Simulation summary

We ran SevenNet-0+D3(BJ) (machine-learned potential) on YbCs2Cl4 [I4/mmm, no. 139] (+1.5% biaxial strain in the (001) plane, other dimensions held) and found that its energy relative to the unstrained structure is 2.573 meV atom⁻¹ and its average in-plane stress (tensile positive) is 0.767 GPa.
We ran mBEEF on CuK4CsO2Se [P4/mmm, no. 123] (+1.5% uniaxial strain along [001], other dimensions held) and found that its energy relative to the unstrained structure is 1.081 meV atom⁻¹ and its longitudinal stress in uniaxial tension (+) or compression (−) is 0.785 GPa.
When CdZn3S3Te [P3m1] (+1.5% uniaxial strain along [1-100], other dimensions held) is calculated with DFT (PBEsol), the energy relative to the unstrained structure is 1.517 meV atom⁻¹ and the longitudinal stress in uniaxial tension (+) or compression (−) is 1.417 GPa.
When Ag2SiSe3 [P2_1/c, no. 14] (-2.4% uniaxial strain along [010]) is calculated with DFT (r2SCAN), the energy relative to the unstrained structure is 1.777 meV atom⁻¹ and the longitudinal stress in uniaxial tension (+) or compression (−) is -0.969 GPa.
We ran PBEsol+D3(BJ) on Li2SrSiTe4 [I-42m, no. 121] (+2.4% biaxial strain in the (001) plane) and found that its energy relative to the unstrained structure is 6.555 meV atom⁻¹ and its average in-plane stress (tensile positive) is 1.560 GPa.
When orthorhombic InLaO3 (-0.75% uniaxial strain along [100]) is calculated with PET-MAD-S 1.6 (machine-learned potential), the energy relative to the unstrained structure is 0.381 meV atom⁻¹ and the longitudinal stress in uniaxial tension (+) or compression (−) is -1.152 GPa.
When InKCl3 [R3, no. 146] (+1% biaxial strain in the (0001) plane, other dimensions held) is calculated with DFT (PBEsol), the energy relative to the unstrained structure is 0.920 meV atom⁻¹ and the average in-plane stress (tensile positive) is 0.466 GPa.
We ran MACE-MPA-0+D3(BJ) (machine-learned potential) on GaAlIn2P3As [Cm, no. 8] (-0.5% biaxial strain in the (010) plane) and found that its energy relative to the unstrained structure is 0.550 meV atom⁻¹ and its average in-plane stress (tensile positive) is -0.754 GPa.
When Li2O [P4_2/mnm, no. 136] (-3.6% biaxial strain in the (110) plane) is calculated with r²SCAN+D3(BJ)-ATM, the energy relative to the unstrained structure is 17.78 meV atom⁻¹ and the average in-plane stress (tensile positive) is -9.314 GPa.
We ran PET-OMat-S+D3(BJ) (machine-learned potential) on Ca3Sr3GeO8 [C2/m, no. 12] (-1.5% biaxial strain in the (001) plane) and found that its energy relative to the unstrained structure is 5.389 meV atom⁻¹ and its average in-plane stress (tensile positive) is -3.827 GPa.
We ran MS-B86bl on theta-Al2O3 (-1% uniaxial strain along [010]) and found that its energy relative to the unstrained structure is 1.131 meV atom⁻¹ and its longitudinal stress in uniaxial tension (+) or compression (−) is -3.545 GPa.
We ran DFT (r2SCAN) on Al2TeSe4 [I4/m, no. 87] (-1% uniaxial strain along [110]) and found that its energy relative to the unstrained structure is 0.294 meV atom⁻¹ and its longitudinal stress in uniaxial tension (+) or compression (−) is -0.355 GPa.
We ran rigid-ion Morse (force field) on Mg3Zn2O5 [C2/m] (+0.75% biaxial strain in the (010) plane) and found that its energy relative to the unstrained structure is 1.151 meV atom⁻¹ and its average in-plane stress (tensile positive) is 2.603 GPa.
We ran PET-MAD-S 1.6 (machine-learned potential) on TiCu3LiTe4 [P-43m, no. 215] (+3% biaxial strain in the (111) plane) and found that its energy relative to the unstrained structure is 8.304 meV atom⁻¹ and its average in-plane stress (tensile positive) is 1.807 GPa.
We ran DFT (r2SCAN) on Sn3Ba2O8 [C2/m, no. 12] (-0.75% biaxial strain in the (001) plane) and found that its energy relative to the unstrained structure is 0.764 meV atom⁻¹ and its average in-plane stress (tensile positive) is -1.011 GPa.
When Cd2BeTe3 [P3m1, no. 156] (-2.4% biaxial strain in the (0001) plane) is calculated with SevenNet-0+D3(BJ) (machine-learned potential), the energy relative to the unstrained structure is 7.187 meV atom⁻¹ and the average in-plane stress (tensile positive) is -1.583 GPa.
We ran HSEsol on PbHgCu2S4 [I-42m, no. 121] (+2% biaxial strain in the (001) plane) and found that its energy relative to the unstrained structure is 3.738 meV atom⁻¹ and its average in-plane stress (tensile positive) is 1.386 GPa.
We ran DFT-LDA on PtBa3O4 [I4/mmm, no. 139] (-1% biaxial strain in the (001) plane) and found that its energy relative to the unstrained structure is 3.951 meV atom⁻¹ and its average in-plane stress (tensile positive) is -3.724 GPa.
We ran Stillinger-Weber (force field) on HgZn2CdSeTe3 [Cm, no. 8] (+1% biaxial strain in the (001) plane) and found that its energy relative to the unstrained structure is 1.249 meV atom⁻¹ and its average in-plane stress (tensile positive) is 0.682 GPa.
We ran DFT-LDA on V2RbCsN4 [F-43m, no. 216] (-2% uniaxial strain along [110]) and found that its energy relative to the unstrained structure is 2.482 meV atom⁻¹ and its longitudinal stress in uniaxial tension (+) or compression (−) is -2.289 GPa.
We ran PET-OMat-S (machine-learned potential) on B2NP [Pmc2_1, no. 26] (+3.6% biaxial strain in the (001) plane, other dimensions held) and found that its energy relative to the unstrained structure is 37.68 meV atom⁻¹ and its average in-plane stress (tensile positive) is 17.72 GPa.
We ran DFT (r2SCAN) on PtTiSi [F-43m, no. 216] (+1% biaxial strain in the (001) plane) and found that its energy relative to the unstrained structure is 2.255 meV atom⁻¹ and its average in-plane stress (tensile positive) is 2.266 GPa.
When TiAl3-type Ga3Nb (+1.6% uniaxial strain along [001], other dimensions held) is calculated with DFT (PBEsol), the energy relative to the unstrained structure is 3.282 meV atom⁻¹ and the longitudinal stress in uniaxial tension (+) or compression (−) is 4.161 GPa.
When Pb4SnS3Se2 [Imm2] (-3% biaxial strain in the (100) plane, other dimensions held) is calculated with DFT-LDA, the energy relative to the unstrained structure is 23.52 meV atom⁻¹ and the average in-plane stress (tensile positive) is -5.176 GPa.
When SnSi2 [I4_1/amd, no. 141] (+1.6% biaxial strain in the (110) plane, other dimensions held) is calculated with AM05, the energy relative to the unstrained structure is 5.976 meV atom⁻¹ and the average in-plane stress (tensile positive) is 2.389 GPa.
We ran BEEF-vdW on H2CdO2 [Cm, no. 8] (+3% biaxial strain in the (001) plane) and found that its energy relative to the unstrained structure is 2.515 meV atom⁻¹ and its average in-plane stress (tensile positive) is 1.419 GPa.
We ran DFT (PBEsol) on HgCu2SiSe4 [I-42m, no. 121] (-4.5% biaxial strain in the (001) plane) and found that its energy relative to the unstrained structure is 21.53 meV atom⁻¹ and its average in-plane stress (tensile positive) is -3.615 GPa.
We ran PET-OMAD-S (machine-learned potential) on InSc3N4 [I4/mmm, no. 139] (-1% uniaxial strain along [001]) and found that its energy relative to the unstrained structure is 1.164 meV atom⁻¹ and its longitudinal stress in uniaxial tension (+) or compression (−) is -3.181 GPa.
We ran rVV10 on ScSeF [C2/m] (+0.75% biaxial strain in the (001) plane) and found that its energy relative to the unstrained structure is 0.723 meV atom⁻¹ and its average in-plane stress (tensile positive) is 0.842 GPa.
We ran DFT (r2SCAN) on AgSrSCl [P4/nmm, no. 129] (+2.4% uniaxial strain along [001]) and found that its energy relative to the unstrained structure is 1.691 meV atom⁻¹ and its longitudinal stress in uniaxial tension (+) or compression (−) is 0.999 GPa.
When NiCu2SiO4 [P2/m, no. 10] (-0.8% uniaxial strain along [001]) is calculated with MACE-MPA-0 (machine-learned potential), the energy relative to the unstrained structure is 0.580 meV atom⁻¹ and the longitudinal stress in uniaxial tension (+) or compression (−) is -2.203 GPa.
We ran MACE-MPA-0 (machine-learned potential) on L12 MnPt3 [Pm-3m] (-1% biaxial strain in the (111) plane) and found that its energy relative to the unstrained structure is 4.221 meV atom⁻¹ and its average in-plane stress (tensile positive) is -4.606 GPa.